Simulation summary

Cu6SnMoS8 in F-43m | MACE-MPA-0 (machine-learned potential) | longitudinal speed of sound in a polycrystal: 4.310 km/s | transverse speed of sound in a polycrystal: 2.143 km/s | elastic Debye temperature: 263.4 K
CrIrZn4 in C2/m | r2SCAN meta-GGA (remark: not the ground state) | longitudinal speed of sound in a polycrystal: 4.931 km/s | transverse speed of sound in a polycrystal: 2.751 km/s | elastic Debye temperature: 380.3 K
orthorhombic Al2FeHg2Mn3 in Fmmm, constrained to the Mn3FeZn2Al2 lattice | r2SCAN meta-GGA | longitudinal speed of sound in a polycrystal: 5.533 km/s | transverse speed of sound in a polycrystal: 2.940 km/s | elastic Debye temperature: 412.5 K
cubic Cu3Te4Zn in P-43m | SevenNet-l3i5 (machine-learned potential) | longitudinal speed of sound in a polycrystal: 2.639 km/s | transverse speed of sound in a polycrystal: 0.861 km/s | elastic Debye temperature: 100.7 K
cubic cesium lead chloride | DFT-LDA | longitudinal speed of sound in a polycrystal: 3.252 km/s | transverse speed of sound in a polycrystal: 1.615 km/s | elastic Debye temperature: 166.3 K; vs expt.: longitudinal speed of sound 2.594 km/s (cubic perovskite, 323 K, isotropic Hill average from single-crystal constants, pulse ultrasonic elastic constants), transverse speed of sound 1.166 km/s (cubic perovskite, 323 K, isotropic Hill average from single-crystal constants, pulse ultrasonic elastic constants), Debye temperature 119 K (cubic perovskite, 323 K, from elastic constants, from Hill average velocities, pulse ultrasonic elastic constants)
LuAuPd4 in F-43m | PET-OMat-S (machine-learned potential) | longitudinal speed of sound in a polycrystal: 3.994 km/s | transverse speed of sound in a polycrystal: 1.969 km/s | elastic Debye temperature: 254.0 K
cubic CoSiV in F-43m | SevenNet-l3i5 (machine-learned potential) | longitudinal speed of sound in a polycrystal: 6.986 km/s | transverse speed of sound in a polycrystal: 2.691 km/s | elastic Debye temperature: 381.9 K
cubic GeHfMnRh in F-43m | DFT-LDA | longitudinal speed of sound in a polycrystal: 5.299 km/s | transverse speed of sound in a polycrystal: 2.695 km/s | elastic Debye temperature: 374.3 K